Simulation summary

Q: What does PBEsol+DMFT give for Zr<sub>5</sub>RuFe<sub>4</sub> (P4/mmm, no. 123) (lattice parameters set to Ti<sub>5</sub>RuFe<sub>4</sub> values)?
A: The largest paramagnetic-state d-shell local moment at long times is 0.184 μB, the max. instantaneous d moment is 1.615 μB and the mass enhancement m*/m is 1.258.

Task: estimate the PBEsol+DMFT result for CrFeIr2 (Pmmm).
Answer: largest paramagnetic-state d-shell local moment at long times 2.067 μB and max. instantaneous d moment 2.531 μB

Q: What does PBEsol+DMFT give for Mn<sub>2</sub>Rh<sub>5</sub>Cu (I4/mmm, no. 139) (remark: not the ground state)?
A: The largest paramagnetic-state d-shell local moment at long times is 3.302 μB and the max. instantaneous d moment is 3.546 μB.

Task: estimate the PBEsol+DMFT result for Co<sub>3</sub>Pt<sub>3</sub>Cu (Cm, no. 8).
Answer: largest paramagnetic-state d-shell local moment at long times 1.366 μB, max. instantaneous d moment 1.801 μB and mass enhancement m*/m 3.019

Task: estimate the PBEsol+DMFT result for Mn4Co2GaSi (P-4m2) (-1.2% biaxial strain in the (001) plane).
Answer: largest paramagnetic-state d-shell local moment at long times 2.688 μB and max. instantaneous d moment 3.047 μB

Q: What does PBEsol+DMFT give for Hf2MnCo3 (R-3m)?
A: The largest paramagnetic-state d-shell local moment at long times is 1.737 μB and the max. instantaneous d moment is 2.531 μB.

Q: What does PBEsol+DMFT give for Ti<sub>2</sub>ZrTaW<sub>4</sub>Si<sub>4</sub> (Amm2, no. 38)?
A: The largest paramagnetic-state d-shell local moment at long times is 0.155 μB, the max. instantaneous d moment is 1.629 μB and the mass enhancement m*/m is 1.053.

Task: estimate the PBEsol+DMFT result for hcp nickel ([0001]–[1-100] shear strain: +2.25%).
Answer: largest paramagnetic-state d-shell local moment at long times 0.333 μB, max. instantaneous d moment 1.041 μB and mass enhancement m*/m 2.316

Q: What does PBEsol+DMFT give for TiVFeCo (F-43m) (+1.6% biaxial strain in the (001) plane, other dimensions held)?
A: The largest paramagnetic-state d-shell local moment at long times is 0.740 μB, the max. instantaneous d moment is 1.980 μB and the mass enhancement m*/m is 2.045.

Q: What does PBEsol+DMFT give for Ta<sub>7</sub>Mo (P4/mmm, no. 123)?
A: The largest paramagnetic-state d-shell local moment at long times is 0.047 μB, the max. instantaneous d moment is 1.742 μB and the mass enhancement m*/m is 1.012.

Q: What does PBEsol+DMFT give for Fe<sub>2</sub>Ir<sub>4</sub>Ni<sub>3</sub> (C2/m, no. 12) (remark: not the ground state)?
A: The largest paramagnetic-state d-shell local moment at long times is 1.819 μB and the max. instantaneous d moment is 2.350 μB.

Task: estimate the PBEsol+DMFT result for hexagonal Ti<sub>3</sub>Sn (+0.75% axial strain in the [0001] direction).
Answer: largest paramagnetic-state d-shell local moment at long times 0.262 μB, max. instantaneous d moment 1.692 μB and mass enhancement m*/m 1.297